orthorhombic LaIrPd (space group Imma)
functional: DFT (r2SCAN)
theoretical band gap: 0.00 eV

CuBiO$_3$, (001)-oriented slab, about 13 Å thick, orientation given in the ordered crystal's axes, with antimony in place of the outermost bismuth
functional: HSEsol+SOC
conduction band minimum below the vacuum level: 5.36 eV

BaSc2S3 (space group P-3m1), (11-20) surface, 3.8 Å film
functional: hybrid DFT (HSE06)
theoretical band gap: 0.00 eV

La2Au2Ga (space group P4/mbm), (100) surface, 3.9 Å film
functional: hybrid DFT (HSE06)
remark: doubtful: it includes the strain energy of another functional's geometry
specific surface energy: 1.01 J m⁻²

orthorhombic ordered InP$_{0.2}$As$_{0.8}$(010) (space group Imm2), film thickness 10.7 Å
functional: hybrid DFT (HSE06)
ionisation energy: 5.32 eV

orthorhombic Au$_4$Ag$_3$ (space group Immm)
functional: DFT (r2SCAN)
lattice parameter a: 2.879 angstrom
b-axis lattice constant: 4.156 angstrom
c-axis lattice parameter: 20.36 angstrom
ρ$_{calc}$: 15.15 g/cm³
average nearest-neighbour interatomic distance: 2.879 angstrom
min. internuclear distance: 2.879 angstrom

monoclinic Mg$_2$Pd$_4$Sn$_3$ (space group C2/m)
functional: DFT (PBEsol)
remark: without LO-TO splitting
highest Γ-point phonon frequency: 253 cm-1

tetragonal ZnGa$_5$O$_8$ (space group I-4m2), V$_\text{Ga}^{×}$ center (6-fold site), relative to the pure elements, supercell of 28 atoms
functional: SOGGA
remark: doubtful: it includes the strain energy of another functional's geometry
defect formation enthalpy ΔH$_f$: 2.24 eV

orthorhombic CuMo$_7$N$_8$ (space group Aem2), middle impurity pair
functional: SevenNet-l3i5 (machine-learned potential)
remark: doubtful: the cells may differ in a second way, such as a distortion that only some of them made, so their differences needn't come from the stated change
pair interaction energy E$_{int}$ (negative values indicate attraction): 0.224 eV

monoclinic Ti$_3$AgAl$_4$ (space group P2/m), V$_\text{Ti}^{×}$ center (next to 8 Al and 4 Ti), relative to the pure elements, supercell of 32 atoms
functional: DFT (r2SCAN)
defect formation enthalpy ΔH$_f$: 1.92 eV

rhombohedral LiFeHfTiO$_6$ (space group R3)
functional: DFT (PBEsol)
remark: doubtful
electron effective mass m*: 2.94 m0

WCoGe (space group P31m), As substituting for Ge (9-fold site), 1 in 9
functional: DFT (PBEsol)
DOS within ~0.4 eV of E$_F$: 1.077 states/eV per atom
total spin magnetic moment of the cell: 0.000 μB
maximum local spin moment: 0.000 μB

Ba2ZnO3 (space group C2/c), Pt substituting for Zn, 1 in 4
functional: PBEsol+U
theoretical largest eigenvalue gap in the neighborhood of the Fermi level: 1.545 eV
theoretical highest occupied to lowest unoccupied eigenvalue gap: 1.545 eV

trigonal TaMoS$_3$Se (space group P-3m1), V$_\text{S}^{×}$ center (site 1 of 3), 36-atom supercell
functional: rVV10
DOS within ~0.4 eV of E$_F$: 0.452 states/eV per atom

trigonal Hf$_9$Ta$_2$NbO$_3$ (space group P-3m1)
functional: AM05
DOS within ~0.4 eV of E$_F$: 0.664 states/eV per atom

orthorhombic La$_2$FeGe$_4$ (space group Amm2)
functional: DFT (PBEsol)
lowest Γ-point phonon frequency excluding acoustic modes (imaginary reported as negative): 79.51 cm-1

trigonal PbRu$_2$O$_6$ (space group P-31m), Pb$_\text{Ru}^{×}$ center, 27-atom supercell
functional: PBEsol+SOC
remark: doubtful: a missing or small moment may come from starting with too little spin, or none
total spin magnetic moment of the cell: 0.004 μB
maximum local spin moment: 0.002 μB

NaLi2LaP2 (space group P-3m1), (10-10) surface, 11.1 Å film
functional: hybrid DFT (HSE06)
remark: doubtful: two programs disagree under PBEsol
min. internuclear distance: 2.369 angstrom

tetragonal Mg$_2$Pd$_9$In (space group P4/mmm), Mg$_\text{Pd}^{×}$ center (site 3 of 4), 24-atom supercell
functional: r²SCAN+SOC
DOS within ~0.4 eV of E$_F$: 0.679 states/eV per atom

rhombohedral BaSrSbI(11-20) (space group R3m), film thickness 4.9 Å
functional: DFT-LDA
theoretical band gap: 1.66 eV

orthorhombic B$_3$InSb$_3$As (space group Pmm2)
functional: hybrid DFT (HSE06)
DOS within ~0.4 eV of E$_F$: 0.083 states/eV per atom

tetragonal Fr$_3$Sb (space group I4/mmm)
functional: DFT (PBEsol)
average volume per atom: 49.2 Å3/atom

hexagonal NiPdGe (space group P-62m)
functional: optB86b-vdW
remark: doubtful: it includes the strain energy of another functional's geometry
energy of mixing ΔE$_{mix}$ (reference states: Pd$_2$Ge and Ni$_2$Ge, both in space group P-62m): 89.22 meV per atom

rhombohedral ordered Ba$_{0.5}$Ca$_{0.5}$F(10-10) (space group R-3m), film thickness 3.8 Å
functional: DFT (r2SCAN)
theoretical band gap: 0.00 eV